Computed values

At the DFT (r2SCAN) level, NiAs-type molybdenum mononitride (P63/mmc, no. 194) (+0.75% biaxial strain in the (0001) plane) shows a near-Fermi-level density of states (DOS, window half-width ≈ 0.2 eV) of 0.461 states/eV per atom, a ⟨vF⟩ of 7.129 10⁵ m/s, an energy relative to the unstrained structure of 2.274 meV/atom and a half-trace of the in-plane stress tensor (compression negative) of 4.889 GPa.

According to r2SCAN+rVV10, Ag3Zn3Sn2 (Pm, no. 6) has a near-Fermi-level density of states (DOS, window half-width ≈ 0.2 eV) of 0.282 states/eV per atom.

At the DFT (PBE) level, MnRuAs (P-62m, no. 189) shows a near-Fermi-level density of states (DOS, window half-width ≈ 0.2 eV) of 0.447 states/eV per atom, a degree of spin polarisation around EF of -38.23 % and a max. atomic spin moment ms of 3.586 μ_B.

At the DFT (PBEsol) level, TiIrO4 (Cmmm) shows a near-Fermi-level density of states (DOS, window half-width ≈ 0.2 eV) of 0.371 states/eV per atom.

According to DFT (PBEsol), FeB-type titanium monosilicide (Pnma, no. 62) (+3% uniaxial strain along [001], other dimensions held) has a near-Fermi-level density of states (DOS, window half-width ≈ 0.2 eV) of 0.351 states/eV per atom.

According to DFT (PBEsol), TiNbCAl (R3m) (on the lattice of TiNbCSi) has a near-Fermi-level density of states (DOS, window half-width ≈ 0.2 eV) of 0.340 states/eV per atom and a ⟨vF⟩ of 3.388 10⁵ m/s.

At the rev-vdW-DF2 level, TiPtSe2Te2 (P-3m1, no. 164) (at 3 GPa) shows a near-Fermi-level density of states (DOS, window half-width ≈ 0.2 eV) of 0.597 states/eV per atom, a degree of spin polarisation around EF of 35.12 % and a max. atomic spin moment ms of 0.264 μ_B.

At the DFT-LDA level, ordered Ta0.5Nb1.5CN (R-3m, no. 166) shows a near-Fermi-level density of states (DOS, window half-width ≈ 0.2 eV) of 0.408 states/eV per atom.

According to WC, NbSiC2 (P3m1, no. 156) (+2% biaxial strain in the (0001) plane) has a near-Fermi-level density of states (DOS, window half-width ≈ 0.2 eV) of 0.315 states/eV per atom.

According to DFT (PBE), Fe2IrCu5 (I4/mmm, no. 139) (at 8 GPa) has a near-Fermi-level density of states (DOS, window half-width ≈ 0.2 eV) of 1.075 states/eV per atom, a degree of spin polarisation around EF of -65.92 % and a max. atomic spin moment ms of 2.717 μ_B.

At the r2SCAN+rVV10 level, MoReS4 (P-6m2, no. 187) (at 6 GPa) shows a near-Fermi-level density of states (DOS, window half-width ≈ 0.2 eV) of 0.535 states/eV per atom.

At the DFT (PBE) level, a freestanding sheet of TaWS4 (+0.75% uniaxial strain in its plane, at right angles to a shortest lattice vector) shows a near-Fermi-level density of states (DOS, window half-width ≈ 0.2 eV) of 0.403 states/eV per atom.